nickel antimonide (Ni8Sb) (space group I4/mmm) was studied in HSE12s, where its computed band gap equals 0.0 eV. Within HSEsol, a (10-10)-oriented surface of La-Pd-Zn-Al compound La3Pd6Zn2Al (space group P-3m1) (4.9 Å film) is found to have a computed band gap of 0.0 eV. Within r2SCAN, Ag2Cs4PAs (space group Amm2) is found to have a computed band gap of 1.2 eV. A thin (001)-oriented layer of Ti-Zn-Bi compound TiZnBi (about 14 Å thick ({001} on the underlying tetragonal axes), with Sn for the outermost Bi) was studied in HSE06, where its computed band gap equals 0.0 eV. A (010)-oriented surface of yttrium bismuth telluride (Y6Bi5Te) (space group C2/m) (6.6 Å film) was studied in HSE06, where its computed band gap equals 0.0 eV. A (110)-oriented surface of Ti-Ta-Nb-Ru compound TiTaNbRu3 (space group P4mm) (8.6 Å film) was studied in HSE03, where its computed band gap equals 0.0 eV. A (10-10)-oriented surface of Rh-Co-Ni-Al compound RhCo2NiAl4 (space group R-3m) (3.5 Å film) was studied in LDA, where its computed band gap equals 0.0 eV. A (11-20)-oriented surface of SnGe3Se3Te (space group R3m) (8.1 Å film) was studied in HSE06, where its computed band gap equals 1.3 eV. Cd2Zn3MgS2Se4 (space group Cm) was studied in r2SCAN, where its computed band gap equals 1.7 eV. Within HSEsol, Sc5CO5 (space group C2/m) is found to have a computed band gap of 0.0 eV. Within PBEsol+DMFT, a (110)-oriented surface of Sc-Mn-Ni compound Sc3MnNi2 (space group P4/mmm) (4.4 Å film) is found to have a computed band gap of 0.0 eV. A (11-20)-oriented surface of rubidium silver rhodium chloride (Rb2AgRhCl6) (space group P-3m1) (10.4 Å film) was studied in HISS, where its computed band gap equals 3.3 eV. Within HSE12+SOC, a thin (100)-oriented layer of silver aluminum oxide (AgAlO2) (about 11 Å thick) is found to have a computed band gap of 2.2 eV. Within WC, a (0001)-oriented surface of Ir-In compound Ir2In3 (space group P-3m1) (5.5 Å film) is found to have a computed band gap of 0.0 eV. Within HSE12, a (010)-oriented surface of yttrium platinum selenide (Y7Pt2Se2) (space group Imm2) (15.1 Å film) is found to have a computed band gap of 0.0 eV. Within HSE06, FeNiTi2O6 (space group R3) is found to have a computed band gap of 1.9 eV. ordered Ta0.75Nb0.25Zn3 (space group P-6m2) was studied in HSE06, where its computed band gap equals 0.0 eV. Within PBEsol, a (110)-oriented surface of Ti-Ta-W-Ru compound TiTaWRu (space group P4mm) (4.4 Å film) is found to have a computed band gap of 0.0 eV. Within HSE03, a (101)-oriented surface of lithium bismuth fluoride (LiBiF4) (space group I41/a) (4.8 Å film) is found to have a computed band gap of 6.3 eV. A (010)-oriented surface of AlSr2GeP (space group P21/m) (16.9 Å film) was studied in HSE06, where its computed band gap equals 0.8 eV. Within r2SCAN+D3(BJ), the (10-10) surface of MgS (space group P63mc) (10.4 Å film) is found to have a computed band gap of 0.9 eV. Within HSE12s, mercury thallium tin iodide (HgTl2SnI4) (space group C2/m) is found to have a computed band gap of 2.3 eV. Measurements on bulk SrTiO3 (perovskite, Pm-3m) find a band gap of 3.25 eV (indirect). Within r2SCAN+D3(BJ), a (10-11)-oriented surface of strontium titanium oxide (SrTiO3) (space group R-3) (8.9 Å film) is found to have a computed band gap of 4.0 eV. A (101)-oriented surface of yttrium cobalt aluminum germanide (Y2CoAl4Ge2) (space group I4/mmm) (8.0 Å film) was studied in LDA, where its computed band gap equals 0.0 eV.